PBEsol ΔSCF on r²SCAN+rVV10 geometries gives a Co atom (in C6H5CoO; bonded to 6 C, and to 4 Cu of the surface) of the adsorbed product of the step CoCp(CO)2 → Co(C5H5)(CO)* + CO* on bare Cu(110) (coverage 0.93 per nm²) (remark: its lab check passed, but had no case like this; its calibration, in a metal, may not carry over; the product may have lower forms; less sure for a transition metal in a compound) a core-level Co 2p3/2 binding energy (from the Fermi level, calibrated to one measured line) of 778.48 eV. PBEsol ΔSCF on r²SCAN+rVV10 geometries gives a surface Co atom (bonded to 9 Co, and to Ru of the adsorbate; 0.1 Å above the adsorbate-free surface's top heavy atom; one of 2 alike) beside intact adsorbed (benzene)(1,3-cyclohexadiene)ruthenium on bare Co(0001) slab (adsorption density 1.19 nm⁻²) (remark: its lab check passed, but had no case like this; partly dissociated, with a bond stretched by over 18%; its calibration, in a metal, may not carry over; about the mean of a spin-split line) a core-level Co 2p3/2 binding energy (from the Fermi level, calibrated to one measured line) of 778.21 eV.